Measurements on Si2 Ta1 (P6222) find a band gap of 0 eV (a metal, no gap). revPBE gives Si2 Ta1 (#139) a calculated electronic band gap of 0.00 eV.